BiInTe(100) slab (space group #11) by DFT-r2SCAN → ionization energy 5.06 eV
Cs2Hg3Se4 (space group Ibam), (010) surface by r2SCAN+rVV10 → ionization energy 5.00 eV
La2Te2S(100) slab (space group #62) by r2SCAN+rVV10 → ionization energy 5.35 eV
wurtzite aluminum arsenide(10-10) slab (space group #186) by r2SCAN+rVV10 → ionization energy 5.60 eV; vs experimental value: AlAs (F-43m): ionisation energy 6 eV
delafossite CuNbN2(01-12) slab by DFT-r2SCAN → ionization energy 4.96 eV
α-Al2O3 (space group R-3c), (0001) surface by DFT-r2SCAN → ionization energy 6.63 eV
AgAsO2(001) slab (space group #61) by DFT-r2SCAN → ionization energy 5.55 eV
Zr2TiO6 (space group Pbcn), (110) surface by r2SCAN+rVV10 → ionization energy 6.75 eV
ZrGe2O6(100) slab (space group #15) by DFT-r2SCAN → ionization energy 8.40 eV
CaSc2O4 (space group Pnma), (001) surface by DFT-r2SCAN → ionization energy 5.97 eV
2H delafossite silver aluminum oxide(10-10) slab by r2SCAN+U+rVV10 → ionization energy 5.38 eV
Bi7RhBr8(010) slab (space group #14) by r2SCAN+rVV10 → ionization energy 5.31 eV
chromium tantalate(100) slab (space group #109) by DFT-r2SCAN → ionization energy 6.49 eV
Li2GeO3 (space group Cmc21), (100) surface by r2SCAN+rVV10 → ionization energy 6.47 eV
thallium indium disulfide-III(0001) slab (space group #194) by DFT-r2SCAN → ionization energy 4.52 eV
NaYSe2(10-14) slab (space group #166) by r2SCAN+rVV10 → ionization energy 5.31 eV
Zn2Si2SbAs3 (space group C2), (001) surface by r2SCAN+rVV10 → ionization energy 4.85 eV
K4Sn3Se8(100) slab (space group #68) by r2SCAN+rVV10 → ionization energy 5.85 eV
Er3GaS6(010) slab (space group #58) by DFT-r2SCAN (remark: 4f levels left out) → ionization energy 6.03 eV
ZrSn2O6 (space group Pbcn), (311) surface by DFT-r2SCAN → ionization energy 6.96 eV
Nd2O2(O2) (space group #12), (11-1)-oriented surface by DFT-r2SCAN (remark: 4f levels left out) → ionization energy 5.29 eV
Nd3TaO7(011) slab (space group #20) by DFT-r2SCAN (remark: 4f levels left out) → ionization energy 6.01 eV
RuSe2 (space group Pnnm), (101) surface by DFT-r2SCAN → ionization energy 4.87 eV
silicon disulfide(100) slab (space group #14) by r2SCAN+rVV10 → ionization energy 6.79 eV
Ba3In2WO9(10-12) slab (space group #164) by DFT-r2SCAN → ionization energy 5.80 eV
GaAl26P27(110) slab (space group #216) by DFT-r2SCAN → ionization energy 5.95 eV
AgPN2(100) slab (space group #122) by DFT-r2SCAN → ionization energy 5.48 eV
LiIn(CO3)2(0001) slab (space group #148) by DFT-r2SCAN → ionization energy 6.28 eV
BiSnSe2Br(001) slab (space group #12) by r2SCAN+rVV10 → ionization energy 4.99 eV
Al2SiTe(110) slab (space group #122) by DFT-r2SCAN → ionization energy 5.14 eV
RbCuTe3(010) slab (space group #2) by r2SCAN+rVV10 → ionization energy 4.08 eV
TiV2O4(310) slab (space group #227) by r2SCAN+rVV10 → ionization energy 3.57 eV